First-principles data

1. splitting of Mo(PF3)5* into co-products Mo(PF3)4* and PF3* on the (110) face of molybdenum: harmonic transition-state theory on optB88-vdW//rev-vdW-DF2 (remark: the same calculation in rev-vdW-DF2 missed its lab check on barriers; only an estimate, as no saddle converged; a reactant or product has no intact minimum) log10 of the backward rate constant in s⁻¹ (300 °C, per site at unit coverages) 2.5